When Mo on V's site in BaV2TeO8 (space group P21/c) (site 4e at 0.49 0.16 0.41) is calculated with r2SCAN with HSE06 band edges, the (0/-1) charge transition level above the VBM is 3.14 eV and the (0/-1) charge transition level below the CBM is 0.74 eV.

We ran r2SCAN with HSE06 band edges on triclinic CaSi2O5 (space group P-1, #2) and found that its p-type limit of E_F − E_V is 1.14 eV.

When a Zr atom occupying an Y lattice site (Zr_Y) in tetragonal YAgTe2 (space group P-421m, #113) is calculated with r2SCAN+rVV10 with HSE06 band edges, the free-to-bound emission linewidth at 300 K (hole capture in charge state 0) is 0.22 eV.

When a lattice vacancy complexed with a C substitutional (V_Ge–C_Ge) in diamond-cubic Ge (space group Fd-3m, #227) is calculated with HSE (remark: at or just beyond a band edge in HSE06), the (-3/-4) charge transition level above the VBM is 0.76 eV and the (-3/-4) charge transition level below the CBM is -0.01 eV.

When the (001) surface of Au3SnSb2 (space group I4/mmm) (ending in Au over Sb) is calculated with r²SCAN, the outward relaxation of surface Au atoms relative to the slab center is -0.12 Å.

We ran r2SCAN+rVV10 on the (010) surface of CsCuS4 (space group P212121) (ending in S over S (out of CsS), Cs (out of CsS) and CuS, from the bulk band edges) and found that its VBM depth below vacuum is 5.03 eV.

We ran DD-RSH-CAM on a S vacancy (V_S) in triclinic Tl2SiS3 (space group P-1, #2) (lattice site 2i, frac. coords [0.13, 0.51, 0.23]) (remark: further charges may be stable) and found that its (+2/0) charge transition level above the VBM is 1.05 eV, its (+2/0) charge transition level below the CBM is 1.87 eV, its (0/-2) charge transition level above the VBM is 2.69 eV and its (0/-2) charge transition level below the CBM is 0.23 eV.

When a chemically disordered alloy of V0.25Zr0.75N (space group Fm-3m, #225) is calculated with r²SCAN, the average volume per atom is 11.5 Å^3/atom.